crystal; space group; functional; result
Ba2MgPuS5; Cmc21, no. 36; r2SCAN+rVV10; site moments (Pu) 4.02 μB
Cs3Ag2PbBr9; P-3m1, no. 164; r2SCAN+rVV10; "width of hyperbolic range 0.00 eV; mean interband ε2 from 800 to 2500 nm 5.1"
Sr3NiTc2O9; P-3m1, no. 164; hybrid DFT (HSE06); calculated least direct gap 1.16 eV
CoIr7; Fm-3m, no. 225; DFT (r2SCAN); "shear modulus 213 GPa; Young's modulus 531 GPa; Poisson ratio 0.25; density 20.9 g/cm³; hydrostatic bulk modulus 349 GPa; universal anisotropy index 0.24"